scalar-relativistic r2SCAN run on an isolated pair of neutral Ar and Rh atoms, lowest electronic state found, relative to the separate atoms (remark: not checked against measurements) finished: interatomic potential at 2 Å = 1.172 eV, interatomic potential at 2.2 Å = 0.504 eV, interatomic potential at 2.4 Å = 0.328 eV, interatomic potential at 2.6 Å = 0.135 eV, interatomic potential at 2.8 Å = 0.042 eV, interatomic potential at 3 Å = 0.003 eV